Hf₂Ta₃VC₆ (No. 12); r²SCAN; D(E) averaged from about 0.4 eV below to about 0.4 eV above E_F 0.303 states/eV per atom
ordered Zr₀.₇₅Ti₀.₂₅N (No. 139); r²SCAN; D(E) averaged from about 0.4 eV below to about 0.4 eV above E_F 0.385 states/eV per atom
MgAg₂Ga₅ (No. 55), neutral Mg vacancy (V(Mg)), 32-atom supercell; GGA-PBEsol; D(E) averaged from about 0.4 eV below to about 0.4 eV above E_F 0.356 states/eV per atom
Nb₃Ru (No. 225); HSE; D(E) averaged from about 0.4 eV below to about 0.4 eV above E_F 0.525 states/eV per atom
ordered Ta₀.₃₇₅Nb₀.₆₂₅As₀.₃₇₅P₀.₆₂₅ (No. 1); SG4; D(E) averaged from about 0.4 eV below to about 0.4 eV above E_F 0.230 states/eV per atom
ordered CaMg₁.₅Zn₀.₅ (No. 194); OFR2; D(E) averaged from about 0.4 eV below to about 0.4 eV above E_F 0.588 states/eV per atom
Au₄Zn₃In (No. 123), neutral Zn-on-Au antisite defect (Zn(Au)), 32-atom supercell; mBEEF; D(E) averaged from about 0.4 eV below to about 0.4 eV above E_F 0.231 states/eV per atom
Au₂Bi₃ (No. 194), neutral H at an interstitial site (Hᵢ), 30-atom supercell; GGA-PBEsol; D(E) averaged from about 0.4 eV below to about 0.4 eV above E_F 0.366 states/eV per atom
Sr₃NbAl₂O₉ (No. 164), La at the Sr position (La(Sr)) (site 2 of 2), 16.7% La substitution; r²SCAN; D(E) averaged from about 0.4 eV below to about 0.4 eV above E_F 0.283 states/eV per atom
SrVCoP₂ (No. 119); GGA-PBEsol; D(E) averaged from about 0.4 eV below to about 0.4 eV above E_F 0.858 states/eV per atom; spin polarization near E_F 7.46 %; maximum local spin moment 0.391 μ_B
Ti₂V₃Fe (No. 166); HISS; D(E) averaged from about 0.4 eV below to about 0.4 eV above E_F 0.627 states/eV per atom
Sc₃PdNi₂ (No. 123), Fe at the Ni position (Fe(Ni)), substituted fraction x = 1/8; r²SCAN; D(E) averaged from about 0.4 eV below to about 0.4 eV above E_F 0.629 states/eV per atom